First-principles data

We ran DFT-HSE06 on NaGd4H3Br8 [Pm] and found that its computed E_gap is 1.0 eV.

We ran DFT-r2SCAN on Mo3BN5 [P63/mmc] and found that its computed E_gap is 0.0 eV.